Computed values

CaAg2SnSe4 (calcium silver tin selenide) (I-4, #82) by PET-OMat-S (machine-learned potential) → ΔEf -0.6 eV atom⁻¹
Pb2MgCrO6 (I4/m) by HSE06 (remark: without LO-TO splitting) → highest phonon wavenumber at q = 0 (without LO–TO splitting) 767 cm^-1
ordered Hf0.5Zr0.25Ti0.25SSe (C2/m, #12) by rev-vdW-DF2 (remark: doubtful: it includes the strain energy of another functional's geometry) → ΔEf -1.5 eV atom⁻¹
MgCu2Zn3 (P6/mmm) by rev-vdW-DF2 → calculated E_gap 0.0 eV
intermetallic Sc2CoIn (P4/mmm, #123), (100) plane strained biaxially by -1.5% by v2-sregTM → near-Fermi-level density of states (DOS, window half-width ≈ 0.2 eV) 0.452 states/eV per atom, average Fermi velocity 4.453 10⁵ m/s, electron spin polarization in an energy window around EF 9.01 %, largest local spin magnetic moment μ_spin 1.286 Bohr magnetons
intermetallic Co2Ni3Cu (P4/mmm, #123) by r2SCAN+rVV10 → total magnetic moment per atom 0.9 μB per atom
ordered Ge0.1Si0.9 (R3m, #160) by HSE06 → effective mass of electrons 0.26 m_0
Sc2N (scandium nitride) (P6_3mc, #186), (11-20) plane strained biaxially by +3.6% by PBEsol → near-Fermi-level density of states (DOS, window half-width ≈ 0.2 eV) 0.925 states/eV per atom, E_strain 27.16 meV/atom, mean biaxial stress (tension positive) 7.131 GPa
ordered Mg0.25Zn0.75Se0.25S0.25Te0.5 (Pm, #6) by MACE-MPA-0 (machine-learned potential) → bulk modulus B0 47 GPa
VW2C2 (Immm) by PBEsol+DMFT → largest persistent d-electron local moment in the paramagnet 0.129 Bohr magnetons, max. instantaneous d moment 1.758 Bohr magnetons, quasiparticle mass renormalisation 1.093
RbKAuAs (rubidium potassium gold arsenide) (Ama2, #40) by PBEsol (remark: without LO-TO splitting) → highest phonon wavenumber at q = 0 (without LO–TO splitting) 212 cm^-1
CaAgBiO4 (I-4) by PBEsol (remark: without LO-TO splitting) → highest phonon wavenumber at q = 0 (without LO–TO splitting) 590 cm^-1
Sc2Si4O11 (P-1, #2) by r2SCAN+D3(BJ) → ΔEf -3.2 eV atom⁻¹
ScNiPdIn (F-43m) by optB88-vdW → volume per atom 17 A^3/atom
intermetallic HfTiNiW3 (R3m, #160) by SCAN (remark: doubtful: it includes the strain energy of another functional's geometry) → HfTiNi4–HfTiW4 mixing energy (F-43m endmembers as reference) 122.3 meV/atom
cotunnite-type CaH2 by PBEsol (remark: without LO-TO splitting) → highest phonon wavenumber at q = 0 (without LO–TO splitting) 1141 cm^-1